Formula  Symmetry  Case  Functional  Result
CsNa2Cl3  P-3m1  -  HSE  wavenumber of the lowest-lying optical phonon at the Brillouin zone centre (negative if imaginary) 56.47 cm^-1
Rh3Ni3Ru2Al8  P4/mmm  biaxial ε_∥ = +1%, (001) plane  r²SCAN+SOC  D(E) averaged from about 0.4 eV below to about 0.4 eV above E_F 0.333 states/eV per atom; E_strain 2.821 meV/atom; average in-plane stress (tensile positive) 3.356 GPa